r2SCAN+U gives brannerite-type MnV2O6 in C2/m a bulk modulus of 81 GPa.

r2SCAN gives the (010) surface of orthorhombic HfTi2AlN in Cmcm a surface energy of 2.30 J/m2.